Simulation summary

[DFT (r2SCAN)] tetragonal BIr2PdY (P4/mmm): ⟨ε2^inter⟩ (800–2500 nm) = 24
[DFT (r2SCAN)] Cu2AgAu6 (C2/m): ⟨ε2^inter⟩ (800–2500 nm) = 13
[DFT (r2SCAN)] TiTa2V2B6 (Cmmm): ⟨ε2^inter⟩ (800–2500 nm) = 39
[DFT (r2SCAN)] LaMn2Si2 (I4/mmm): ⟨ε2^inter⟩ (800–2500 nm) = 19
[DFT (r2SCAN)] orthorhombic GeHfIr (Pnma): ⟨ε2^inter⟩ (800–2500 nm) = 18
[DFT (r2SCAN)] Y4RhZn2Al (R-3m): ⟨ε2^inter⟩ (800–2500 nm) = 32
[DFT (r2SCAN)] tetragonal Au3Ge4La2Sc (P-4m2): ⟨ε2^inter⟩ (800–2500 nm) = 28
[DFT (r2SCAN)] La2Rh3AuAs4 (P-4m2): ⟨ε2^inter⟩ (800–2500 nm) = 27
[DFT (r2SCAN)] monoclinic Ag2Au3Pd4 (C2/m): ⟨ε2^inter⟩ (800–2500 nm) = 26
[DFT (r2SCAN)] orthorhombic Ir2TiZr2 (Immm): ⟨ε2^inter⟩ (800–2500 nm) = 40
[DFT (r2SCAN)] LuPt2B (P6222): ⟨ε2^inter⟩ (800–2500 nm) = 34
[DFT (r2SCAN)] tetragonal AlCu2InNi2Zr2 (P-4m2): ⟨ε2^inter⟩ (800–2500 nm) = 33
[DFT (r2SCAN)] rhombohedral Al3Mo2V2 (R-3m): ⟨ε2^inter⟩ (800–2500 nm) = 43
[DFT (r2SCAN)] monoclinic Ag8Al2Zn (C2/m): ⟨ε2^inter⟩ (800–2500 nm) = 35
[DFT (r2SCAN)] trigonal C2Hf6N3 (P-31m): ⟨ε2^inter⟩ (800–2500 nm) = 15
[DFT (r2SCAN)] orthorhombic B4IrY (Cmmm): ⟨ε2^inter⟩ (800–2500 nm) = 13
[DFT (r2SCAN)] monoclinic Ca2RuSi2 (C2/m): ⟨ε2^inter⟩ (800–2500 nm) = 18
[DFT (r2SCAN)] monoclinic MgPd3Sb (P2/m): ⟨ε2^inter⟩ (800–2500 nm) = 35
[DFT (r2SCAN)] Zr2RhGa3 (Cm): ⟨ε2^inter⟩ (800–2500 nm) = 36
[DFT (r2SCAN)] hexagonal IrNbZn (P-62m): ⟨ε2^inter⟩ (800–2500 nm) = 28
[DFT (r2SCAN)] orthorhombic AlCuZr (Imm2): ⟨ε2^inter⟩ (800–2500 nm) = 30
[DFT (r2SCAN)] rhombohedral AgCa4Pt3 (R-3m): ⟨ε2^inter⟩ (800–2500 nm) = 29
[r2SCAN+rVV10] monoclinic BiInS2 (C2/c): ⟨ε2^inter⟩ (800–2500 nm) = 1.4
[DFT (r2SCAN)] trigonal Be2ScSi2Ti (P-3m1): ⟨ε2^inter⟩ (800–2500 nm) = 24
[DFT (r2SCAN)] tetragonal Cu4La (I-4m2): ⟨ε2^inter⟩ (800–2500 nm) = 55
[DFT (r2SCAN)] Ni5Pt (P-62m): ⟨ε2^inter⟩ (800–2500 nm) = 44
[DFT (r2SCAN)] tetragonal CoPt5 (P4/mmm): ⟨ε2^inter⟩ (800–2500 nm) = 57
[DFT (r2SCAN)] Y2ScPdGa3Ge2 (Amm2): ⟨ε2^inter⟩ (800–2500 nm) = 27
[DFT (r2SCAN)] tetragonal AgPd2Pt3 (P4/mmm): ⟨ε2^inter⟩ (800–2500 nm) = 57
[r2SCAN+rVV10] BaLa3Se4 (Cmmm): ⟨ε2^inter⟩ (800–2500 nm) = 2.7
[DFT (r2SCAN)] hexagonal AlN2SnTi4 (P-6m2): ⟨ε2^inter⟩ (800–2500 nm) = 33
[DFT (r2SCAN)] monoclinic CCa2Ru2Si2 (C2/m): ⟨ε2^inter⟩ (800–2500 nm) = 19